First-principles data

LDA run on Ti3Pb2S2 (space group #166) finished: bulk modulus = 77 GPa
PET-OMat-S (machine-learned potential) run on RuNiCuAl3 (space group #38) finished: bulk modulus = 157 GPa
MACE-MPA-0 (machine-learned potential) run on BeZnS2 (space group #156) finished: bulk modulus = 79 GPa
PET-OMat-S (machine-learned potential) run on PbSnNSb (space group P3m1) finished: bulk modulus = 38 GPa
MACE-MPA-0+D3(BJ) (machine-learned potential) run on TiPBr (space group P3m1) finished: bulk modulus = 35 GPa
MACE-MPA-0 (machine-learned potential) run on KMgYN2 (space group #115) finished: bulk modulus = 43 GPa
Stillinger-Weber (force field) run on ordered Hg0.8Cd0.2Se0.2Te0.8 (space group #82) finished: bulk modulus = 44 GPa
PBEsol run on Sn3PtS7Se (space group #160) finished: bulk modulus = 42 GPa
PBEsol run on GeSi13 (space group #146) finished: bulk modulus = 92 GPa
PET-MAD-S 1.6 (machine-learned potential) run on LiBeAs (space group #194) finished: bulk modulus = 54 GPa
r²SCAN run on ZnWO3 (space group #12) finished: bulk modulus = 173 GPa
PBE+D3(BJ) run on SnPtS4 (space group #10) finished: bulk modulus = 45 GPa